Calculated properties

Ni12 Ta1 Ti3 [P-6m2] was studied in r2SCAN, from the Fermi surface, where its mean plasma frequency equals 2.12 eV.

Al3 Ca1 [Pm-3m] was studied in r2SCAN, from the Fermi surface, where its mean plasma frequency equals 6.18 eV.

Within r2SCAN, from the Fermi surface, Ni5 Zr1 [P63mc] is found to have a mean plasma frequency of 2.31 eV.

Ta2FeOsAl2 [P21/m] was studied in r2SCAN, from the Fermi surface, where its mean plasma frequency equals 3.07 eV.

Within r2SCAN, from the Fermi surface, Al1 Ni1 Ta1 [Imma] is found to have a mean plasma frequency of 3.22 eV.

Within r2SCAN, from the Fermi surface, MnFe2Co3 [P-3m1] is found to have a mean plasma frequency of 4.37 eV.

Ni5 Pa1 [F-43m] was studied in r2SCAN, from the Fermi surface, where its mean plasma frequency equals 2.37 eV.

Within r2SCAN, from the Fermi surface, Ir2 Mn1 W1 [Pmma] is found to have a mean plasma frequency of 3.56 eV.